Simulation summary

the reaction SiH2I2* → SiH2I* + I* on Co/Si-terminated CoSi(100) precovered with 1.9 (EtCp) per nm², 1.56 nm² cell | harmonic transition-state theory on RPBE//rev-vdW-DF2 (remark: the barrier may be too low, as DFT didn't follow the whole path) | log₁₀(k_−1/s⁻¹), reverse step, per site with θ = 1 for each reacting adsorbate, T = 300 °C: 0.5 | log10 of the reactive uptake coefficient at 300 °C, excluding site blocking by the layer: -4.0